Calculated properties

Formula & Symmetry & Case & Method & Cell volume per atom [Å^3/atom] \\
\hline
Bi3SbSe3Te3 & Cm & +1% biaxial strain in the (001) plane & MACE-MPA-0 (machine-learned potential) & 34 \\
Zr2CoCu & No. 6 & - & SevenNet-l3i5 (machine-learned potential) & 17 \\